PBEsol gives ordered Sn₀.₇₅Si₀.₂₅C (P4̄3m) a lattice constant a of 4.855 Å.
PBE predicts that a Ge_N center (next to 5 Sc and 1 Y) in Sc₂YN₃ (Cmcm) (1/12 substitution) has a lattice constant a of 4.741 Å, a lattice constant b of 14.28 Å, a lattice constant c of 4.743 Å, a mean distance from the doped site to its 6 nearest neighbours of 2.551 Å and a change in volume per atom of 5.732 %.
r2SCAN predicts that a Cu_Mg center in MgO (1/27 substitution) has a lattice constant a of 4.196 Å, a mean distance from the doped site to its 6 nearest neighbours of 2.126 Å and a change in volume per atom of 0.110 %.
r2SCAN gives BeO (P42/mnm) a lattice constant a of 4.612 Å and a lattice constant c of 2.686 Å. Experiment gives it a = 4.75, c = 2.74 Å (β, high-temperature phase, prepared at 2100 C, X-ray diffraction).
PBEsol predicts that a Zn_Al center in Al₂YN₃ (Cmc2₁) (dopant: Zn, 12.5%) has a lattice constant a of 10.16 Å, a lattice constant b of 5.772 Å, a lattice constant c of 5.109 Å, a mean distance from the doped site to its 4 nearest neighbours of 2.015 Å and a change in volume per atom of 1.031 %.
PBEsol gives a Ge_Si center (11-fold site) in Pd₃Ti₂Si₂ (R3m) (dopant: Ge, 12.5%) a lattice constant a of 4.190 Å, a lattice constant c of 21.33 Å, a mean distance from the doped site to its 11 nearest neighbours of 2.828 Å and a change in volume per atom of 0.316 %.
PBEsol gives Nb₄CN₃ (P3̄m1) a lattice constant a of 2.984 Å and a lattice constant c of 10.94 Å.
PBEsol gives HfZrGe2Si2 (F222) a lattice constant a of 5.105 Å, a lattice constant b of 8.711 Å, a lattice constant c of 9.005 Å, a density of 7.815 g/cm³, a mean distance to the nearest neighbour of 2.671 Å and a mean distance from Zr to its 10 nearest neighbours of 2.838 Å.